the gas-phase dissociative electron attachment e⁻ + PdO(OH) → Pd(OH) + O⁻ was studied in CCSD(T)//ωB97X-D3(BJ) (remark: not checked against measurements), where its thermodynamic threshold (T = 0 K) equals 1.44 eV.
the gas-phase dissociative ionization e⁻ + Si(O)MeF → SiMeF⁺ + O + 2 e⁻ was studied in CCSD(T)//ωB97X-D3(BJ) (remark: not checked against measurements), where its thermodynamic threshold (T = 0 K) equals 15.06 eV.
the gas-phase dissociative ionization e⁻ + ZrCp(NMe2)2 → ZrCp(NMe2)⁺ (rearranged) + NMe2 + 2 e⁻ was studied in PBE0-D3(BJ)//ωB97X-D3(BJ) (remark: not checked against measurements), where its thermodynamic threshold (T = 0 K) equals 8.88 eV.
the gas-phase dissociative electron attachment e⁻ + NbO2Cl → NbO2 + Cl⁻ was studied in CCSD(T)//ωB97X-D3(BJ) (remark: not checked against measurements; some of this molecule's thresholds have a large triples correction), where its thermodynamic threshold (T = 0 K) equals 1.15 eV.
dissociative electron attachment to gas-phase SiHCl2I yielding H⁻ and SiCl2I was studied in PBE0-D3(BJ)//ωB97X-D3(BJ) (remark: not checked against measurements), where its thermodynamic threshold (T = 0 K) equals 2.96 eV.
Within PBE0-D3(BJ)//ωB97X-D3(BJ), the gas-phase DEA reaction SiH(NiPr2) + e⁻ → Si(NiPr2)⁻ + H (remark: not checked against measurements; a ground state's spin is unsure) is found to have a thermodynamic threshold (T = 0 K) of 2.84 eV.
Within r²SCAN-D4//ωB97X-D3(BJ), the gas-phase dissociative electron attachment e⁻ + MoPhCl5 → MoPhCl4⁻ + Cl (remark: not checked against measurements) is found to have a thermodynamic threshold (T = 0 K) of -2.05 eV.
Within ωB97M-V//ωB97X-D3(BJ), gas-phase MgF⁺ production via e⁻ + MgF(NH2) → MgF⁺ + NH2 + 2e⁻ (remark: not checked against measurements) is found to have a thermodynamic threshold (T = 0 K) of 11.36 eV.